First-principles data

Within r2SCAN+rVV10, RuAl₅ [P4/mmm, No. 123] is found to have an electronic density of states near the Fermi level (within about 0.2 eV) of 0.274 states/eV per atom, an orientationally averaged unscreened plasma frequency of 6.379 eV, a free-carrier plasma energy in the ab plane of 6.887 eV, a Drude plasma energy ħω_p along the c axis of 5.215 eV, an orientationally averaged ρλ figure of merit of 12.39 10⁻¹⁶ Ω m² and an ab-plane ρ × λ of 11.07 10⁻¹⁶ Ω m². Within HSE12, La3AuGa2 [P4/mmm] (remark: doubtful) is found to have an electronic density of states near the Fermi level (within about 0.2 eV) of 0.609 states/eV per atom.